Simulation summary

SiHCl₃* → SiHCl₂* + Cl* on the Si-terminated Mo₃Si(110) surface with 3.7 N(CH₃)₂/nm² preadsorbed, 1.35 nm² surface supercell by RPBE//rev-vdW-DF2 (remark: not checked against measurements; the layer rearranges into a higher form than its reference, and a lower one may exist; the search may have missed a lower arrangement of the layer) -> energy of reaction with all species adsorbed separately 0.47 eV
In_n cluster (n = 4) adsorbed on a 1T-phase PtSe₂ monolayer, lowest-energy structure found, unreacted with the surface by DFT-PBEsol (remark: the same calculation in r2SCAN+rVV10 missed its lab check) -> average adatom–adatom binding energy per atom of the cluster, isolated-adatom reference (positive = attractive) 0.16 eV, E_detach (one atom to an isolated adatom) 0.32 eV, average energy per atom needed to remove all atoms of the cluster from the surface to vacuum as free atoms 2.05 eV, ΔE of fission into supported clusters of size 2 and 2 0.58 eV